At the LDA level, spinel Na₂WO₄ (-1.5% axial strain in the [111] direction) shows a hole mass (harmonic mean over directions) of 4.118 m_e.